Computed values

| Compound | System | Functional | Result |
|---|---|---|---|
| gaseous ZrO(OH)2 | name: dihydroxooxozirconium | ωB97X-D3(BJ) | minimum Zr–O distance between central atom and ligand 1.748 angstrom; longest centre–ligand distance r_max(Zr–O) 1.977 angstrom; minimum O-Zr-O angle 116 degrees; largest O–Zr–O bond angle 120 degrees |
| gaseous Zr(OMe)4(NH3)⁺ | doublet, cation of: amminetetramethoxozirconium | ωB97X-D3(BJ) | minimum Zr–O distance between central atom and ligand 1.904 angstrom; longest centre–ligand distance r_max(Zr–O) 2.302 angstrom; distance between Zr and N 2.349 angstrom; smallest angle subtended at zirconium by its nitrogen and oxygen neighbours 92 degrees; largest ∠N–Zr–O 176 degrees; minimum O-Zr-O angle 84 degrees |